Calculated properties

* Co3Fe2F15 (space group P1): r2SCAN+U density 3.44 g/cm³, energy above competing phases 14 meV/atom
* IrBa2H5 (space group No. 129): PBE density 5.92 g/cm³, energy above competing phases -43 meV/atom, cohesive energy 3.36 eV/atom
* KTaSe3 (space group P63mc): r2SCAN density 5.28 g/cm³, energy above competing phases -47 meV/atom, states at Fermi level 0.077 per eV per atom
* VOBr2 (space group No. 40): r2SCAN+U density 4.18 g/cm³, energy above competing phases -26 meV/atom
* C15b Ni4MgCa: PBE density 5.75 g/cm³, energy above competing phases 6 meV/atom, cohesive energy 3.94 eV/atom, states at Fermi level 1.36 per eV per atom
* Be3Ni2V (space group No. 191): r2SCAN density 5.53 g/cm³, energy above competing phases 102 meV/atom, cohesive energy 4.50 eV/atom, states at Fermi level 0.37 per eV per atom
* antifluorite PbMg2: r2SCAN density 5.34 g/cm³, cohesive energy 2.25 eV/atom; vs experiment: density = 5.1 g/cm³ (antifluorite)
* InMgBa (space group No. 62): PBE density 4.52 g/cm³, energy above competing phases -18 meV/atom, cohesive energy 2.23 eV/atom, states at Fermi level 1.11 per eV per atom